First-principles data

Q: What does HSE06 give for a 2D slab of ordered Hf0.5Zr0.5STe?
A: The electron affinity is 4.99 eV.